Simulation summary

HSE06-D3(BJ)//r2SCAN+rVV10 with a ωB97M-V cluster correction gives the etch step (*O)3Si(CH3) + HF(g) + NH3(g) → (*O)3SiF + CH4(g) + NH3(g) (HF replacing CH3, with NH3 as the proton's relay) on a-SiO₂ with 4.1 Si-CH₃ groups/nm² (at the Si that starts bonded to O at 1.61, O at 1.64, O at 1.66 and C at 1.84 Å, whose 1.84 Å bond breaks, 1.45 nm² cell) (remark: r2SCAN+rVV10 missed its lab check on barriers; a higher saddle may lie on the way; may include the release of crowding strain; one patch of a glass that a learned potential made; one site of one small amorphous model; the saddle covers only a later part of the step; the saddle covers only part of the step) an E_a,rev (from adsorbed products) of 2.72 eV. RPBE//rev-vdW-DF2 gives the reaction Ru(hfac)2* → Ru(CF3C(O)CC(CF3)O)(hfac)* + H* on Ru(0001) (hfac: hexafluoroacetylacetonate) (remark: this method puts whole depositions too far uphill) a reaction energy at infinite separation of the adsorbed species of -0.18 eV.